Computed values

2H-WSe2 in P63/mmc, interstitial H, 2H polytype, at the measured lattice, charge +1, D3h symmetry, local vibrational mode: the highest of 2, 2-fold degenerate | r²SCAN | change in harmonic wavenumber upon deuteration at the defect's H site -394.0 cm⁻¹ | harmonic frequency ratio r = ω(H)/ω(D) for deuterium substitution of the defect's hydrogen 1.412
reaction Cu(hfac)2* → Cu(CF3C(O)CC(CF3)O)(hfac)* + H* on Al-terminated θ-CuAl2(001) precovered with 3.8 C2H5 per nm², 1.83 nm² cell, hfac: hexafluoroacetylacetonate | harmonic transition-state theory on r²SCAN+rVV10//rev-vdW-DF2 (remark: the same calculation in rev-vdW-DF2 missed its lab check on clean surfaces' barriers; the barrier may be too high, as the path starts above the reactants' lowest state; the layer rearranges into a higher form than its reference, and a lower one may exist; may be too fast, as any rise to the separated fragments isn't counted) | log10(reaction probability per collision from the gas) at 300 °C, site blocking by the layer ignored 0.0
gaseous Ir(EtCp)(C2H4)⁻, doublet, anion of: (ethylcyclopentadienyl)(ethylene)iridium | ωB97X-D3(BJ) | zero-point energy 5.218 eV
OsAl in Pm-3m, interstitial aluminum (Al_i) | r²SCAN + dilute-defect thermodynamics (remark: not checked against measurements; a host atom left its site as it relaxed; may not be converged with the cell's size) | effective E_f of the defect in stoichiometric material at low T 6.22 eV
polar orthorhombic (Pca21) HfO2 with Al on 6.25% of the cation sites and compensating vacancies on 1.56% of the O sites, (001) film at +1% biaxial strain, one quasi-random Hf30Al2O63 cell, lowest unconstrained path found for polarization reversal in 32 formula units | DFT-LDA (remark: not checked against measurements) | polarization reversal barrier 42.7 meV per formula unit
GaN in P63mc, O on N's site at the threading screw (c-type) dislocation, Burgers vector [0001], line along [0001], lowest core structure found, one defect per 10.4 Å of line | r²SCAN (remark: this method missed its lab check in Si) | defect–dislocation binding energy for q = +1, positive for attraction 1.17 eV
Ti_3 on TiN(111) with the next N plane completely substituted by O, lowest heaped or upright form | r²SCAN+rVV10 (remark: an idealized termination) | smallest Ti-Ti separation within the cluster 2.60 Å | shortest bond length to surface O 1.89 Å | Q_Bader of the cluster 2.70 e | sum of the Hirshfeld spin moments of the cluster atoms 3.0 μ_B | adhesion energy of the cluster to the support, without cluster relaxation energy (positive = attractive) 8.73 eV
Si-O bond breaking by H2O2(aq), without O-O scission, in SiO2 modeled as a Si(OSiH3)F2-OSiH3 cluster, 3 further explicit waters, etchant at 1 mol/L, associative path | ωB97M-V/SMD//B3LYP-D4 (remark: this method missed its lab check) | activation free energy at 25 °C (largest rise from the reactants or any earlier minimum) 72.7 kJ/mol | log10(k_Eyring/s⁻¹) per bond at 25 °C with 1 mol/L etchant 0.0 | common logarithm of the per-bond second-order rate constant k2 in L mol⁻¹ s⁻¹ (Eyring theory, 25 °C, infinite dilution) 0.0
missing O atom near the interface of amorphous SiO2 with amorphous InGaZnO4, atomistic model 2, 2.9 Å into the amorphous SiO2 from interface 1, at a site bonded to 2 Si, Fermi level at the VBM of amorphous InGaZnO4, against O2 molecules | HISS (remark: one site in one model; includes a wider rearrangement of the stack; not converged with the cell's size; not checked against measurements) | defect formation energy E_f for q = +2 -1.84 eV
6-fold site of α-AlF3(01-12), vacancy left by removing a top Al atom (originally bonded to 6 F) and 3 F, 1.92 nm² cell | r²SCAN+rVV10 (remark: not checked against measurements) | change in energy once the other metal atoms can change sites -0.29 eV
aqueous conversion of [Al(C6H5O2)(H2O)4]²⁺ (octahedral, singlet, ligand bound by 1 phenolic O and 1 phenolic OH, protonated at coordinated phenolic O) to [Al(C6H5O2)(H2O)5]²⁺ (octahedral, singlet, ligand bound by 1 phenolic O, protonated at phenolic O), balanced by liquid water; ligand, in any protonation state: catecholate | ωB97M-V/SMD//B3LYP-D4 with no outer waters (remark: not checked against measurements) | ΔG⦵ at 25 °C 8.7 kJ/mol
V_O near the SiO2/4H-SiC interface, polar (0001) and (000-1) faces, 1.7 Å into the amorphous SiO2 from interface 2, the C face, (000-1), of 4H-SiC against SiO2, at a site bonded to 2 Si | TASK (remark: one site in one model; the same calculation in HSE06 missed its lab check) | E(+2/0) − EV in terms of the 4H-SiC valence band edge 0.41 eV | E(0/-1) − EV in terms of the 4H-SiC valence band edge 1.85 eV